DFT results

Formula  Space group  Case  Functional  Remark  Result
C5Si4Sn  P3m1  sheared by +2.25% between the [1-100] and [11-20] axes  PET-OMAD-S (machine-learned potential)  -  energy difference ΔE with respect to the unstrained lattice 2.714 meV/atom; shear stress 3.378 GPa
Cu2GaAlO4  P-3m1  +2.4% biaxial strain in the (0001) plane, other dimensions held  PBEsol  without LO-TO splitting  highest optical phonon frequency at Γ 744 1/cm